First-principles data

baddeleyite-type HfO2, Ti–Sn defect pair (Ti_Hf–Sn_Hf), charge +1, spin 1/2, about C1 symmetry, nucleus: Hf with 7 O at 2.03 to 2.23 Å, 2.23 Å from the atom with the most spin | PBEsol on HSE06 geometries | local spin population from Voronoi analysis: -0.009 electrons